derived from HSE06, and from a hydrogen-like model (on r2SCAN's band mass), and from the study of a defect (r2SCAN, against HSE06's band edges) run on Ge6 Sb4 Si65 (space group No. 146), P atom occupying a Si lattice site (PSi) finished: formation energy of the ionised donor at the conduction-band bottom = -0.31 eV
derived from HSE06, and from a hydrogen-like model (on r2SCAN+rVV10's band mass), and from the study of a defect (r2SCAN+rVV10, against HSE06's band edges) run on In2 S2 Se1 (space group No. 166), Cl atom occupying a S lattice site (ClS) finished: formation energy of the ionised donor at the conduction-band bottom = -0.06 eV
derived from HSE06+D3, and from a hydrogen-like model (on r2SCAN's band mass), and from the study of a defect (r2SCAN, against HSE06's band edges) run on NaNbO3 (space group P212121), F on O's site finished: formation energy of the ionised donor at the conduction-band bottom = 0.31 eV